1. NaBa₄CuC₂O₁₀ [I4̄2m], neutral oxygen self-interstitial (Oᵢ), 36-atom cell, μi = μi(pure element): GGA-PBEsol defect formation energy 0.93 eV
2. Si5Ge3Sn2 [Imm2], neutral Si vacancy (site 1 of 5), 30-atom cell, from the pure elements: PET-OMAD-S (machine-learned potential) defect formation energy 1.36 eV
3. TiWB2 [Amm2], neutral Ti-on-W antisite, 28-atom cell, from the pure elements: r²SCAN+rVV10 (remark: doubtful: it includes the strain energy of another functional's geometry) defect formation energy -0.74 eV
4. SnGe₇Si₄ [Pm], neutral tin self-interstitial (Snᵢ), 24-atom cell, μi = μi(pure element): TPSS (remark: doubtful: it includes the strain energy of another functional's geometry) defect formation energy 2.89 eV
5. LiBa₄Ta₃O₁₂ [Im3̄m], neutral oxygen vacancy (V_O) (5-fold site), 40-atom cell, μi = μi(pure element): SevenNet-0 (machine-learned potential) defect formation energy 4.76 eV
6. YIrAsO [P4/nmm], neutral nitrogen at an interstitial site (Nᵢ), 32-atom cell, μi = μi(pure element): LDA (remark: doubtful: it includes the strain energy of another functional's geometry) defect formation energy 0.27 eV
7. MgCd₄Zn₂Te₇ [Imm2], neutral antisite magnesium on the zinc sublattice (Mg_Zn) (site 1 of 2), 28-atom cell, μi = μi(pure element): r²SCAN+D3(BJ) (remark: doubtful: it includes the strain energy of another functional's geometry) defect formation energy -1.10 eV
8. Sc₄Ga₂CN [P3̄m1], neutral antisite nitrogen on the scandium sublattice (N_Sc) (next to 3 C), 32-atom cell, μi = μi(pure element): optB88-vdW (remark: doubtful: it includes the strain energy of another functional's geometry) defect formation energy 5.71 eV
9. Ca2Mg3Ga [R-3m], neutral Ga-on-Mg antisite, 24-atom cell, from the pure elements: LDA (remark: doubtful: it includes the strain energy of another functional's geometry) defect formation energy -0.42 eV
10. La2Pd6BSn [C2/m], neutral Kr interstitial, 30-atom cell, from the pure elements: r²SCAN+D3(BJ)+SOC (remark: doubtful: it includes the strain energy of another functional's geometry) defect formation energy 3.77 eV
11. Hf₆TiN₇ [R3̄], neutral nitrogen self-interstitial (Nᵢ), 28-atom cell, μi = μi(pure element): HSE (remark: doubtful: it includes the strain energy of another functional's geometry) defect formation energy 3.17 eV
12. VPdNi₆ [P4/mmm], neutral antisite nickel on the palladium sublattice (Ni_Pd), 32-atom cell, μi = μi(pure element): LDA (remark: doubtful: it includes the strain energy of another functional's geometry) defect formation energy 0.24 eV
13. TiGe₃O₈ [P2/m], neutral oxygen self-interstitial (Oᵢ), 48-atom cell, μi = μi(pure element): SevenNet-0 (machine-learned potential) defect formation energy 2.07 eV
14. MgCd₄Se₂Te₃ [Cm], neutral antisite selenium on the tellurium sublattice (Se_Te) (next to 3 Cd and 1 Mg), 30-atom cell, μi = μi(pure element): GGA-PBEsol defect formation energy -0.43 eV
15. Mg2Pt3Pd8 [P-1], neutral Pt-on-Pd antisite (next to 2 Mg, 8 Pd and 2 Pt), 26-atom cell, from the pure elements: r²SCAN+SOC (remark: doubtful: it includes the strain energy of another functional's geometry) defect formation energy -0.03 eV
16. TaTi₅C₄Si₂ [P3̄m1], neutral titanium vacancy (V_Ti) (site 3 of 3), 48-atom cell, μi = μi(pure element): optB88-vdW (remark: doubtful: it includes the strain energy of another functional's geometry) defect formation energy 7.52 eV
17. TiNb₂Ru₆Al₃ [I4/mmm], neutral ruthenium vacancy (V_Ru) (next to 4 Al, 2 Nb and 2 Ti), 24-atom cell, μi = μi(pure element): HSE (remark: doubtful: it includes the strain energy of another functional's geometry) defect formation energy 2.89 eV
18. Ti4Ta3NbC8 [P-1], neutral Nb-on-Ta antisite (site 1 of 2), 32-atom cell, from the pure elements: r²SCAN defect formation energy 0.21 eV
19. TiTa₃Nb₂C₃ [P3m1], neutral tantalum vacancy (V_Ta) (site 1 of 3), 36-atom cell, μi = μi(pure element): PET-OMAD-S (machine-learned potential) defect formation energy 5.26 eV
20. Ba₄ZnAl [P4/mmm], neutral antisite aluminum on the zinc sublattice (Al_Zn), 24-atom cell, μi = μi(pure element): TM (remark: doubtful: it includes the strain energy of another functional's geometry) defect formation energy -0.07 eV
21. Mg5Sc3 [I4/mmm], neutral Mg-on-Sc antisite (8-fold site), 32-atom cell, Mg-rich: r²SCAN defect formation energy 0.30 eV
22. Al₂BAs₃ [I4̄m2], neutral antisite arsenic on the boron sublattice (As_B), 30-atom cell, μi = μi(pure element): HSE (remark: doubtful: it includes the strain energy of another functional's geometry) defect formation energy 0.07 eV
23. UPd2Al3 [P6/mmm], neutral Al vacancy, 36-atom cell, from the pure elements: BEEF-vdW (remark: not the ground state; doubtful: it includes the strain energy of another functional's geometry) defect formation energy 2.06 eV
24. Sr3Al2SnGe [Imm2], neutral Ge-on-Al antisite (next to 1 Al and 2 Ge), 35-atom cell, from the pure elements: HSE (remark: doubtful: it includes the strain energy of another functional's geometry) defect formation energy -0.09 eV
25. CdHg4S2Se3 [Imm2], neutral Hg interstitial, 30-atom cell, from the pure elements: HSE (remark: doubtful: it includes the strain energy of another functional's geometry) defect formation energy 2.07 eV
26. Ag3ZnAl6 [P-3m1], neutral Al vacancy (site 1 of 3), 40-atom cell, from the pure elements: HSE (remark: doubtful: it includes the strain energy of another functional's geometry) defect formation energy 0.99 eV
27. Fe2Ni7 [P-31m], neutral Ni-on-Fe antisite, 27-atom cell, Ni-rich: r²SCAN defect formation energy -0.26 eV
28. Ga₃BNAs₃ [P1], neutral hydrogen at an interstitial site (Hᵢ), 32-atom cell, μi = μi(pure element): BEEF-vdW (remark: doubtful: it includes the strain energy of another functional's geometry) defect formation energy 0.05 eV
29. KBiSSe [R3m], neutral Se vacancy, 28-atom cell, from the pure elements: HSE defect formation energy 2.19 eV
30. SnGe₁₄C [P3m1], neutral tin vacancy (V_Sn), 64-atom cell, μi = μi(pure element): r²SCAN (remark: doubtful) defect formation energy 1.64 eV
31. In₅PAsSb₃ [Imm2], neutral indium vacancy (V_In) (site 4 of 5), 30-atom cell, μi = μi(pure element): r²SCAN defect formation energy 3.19 eV
32. ordered SnS₁.₅Te₀.₅ [P3m1], neutral tellurium vacancy (V_Te), 24-atom cell, μi = μi(pure element): SCAN (remark: doubtful: it includes the strain energy of another functional's geometry) defect formation energy 0.26 eV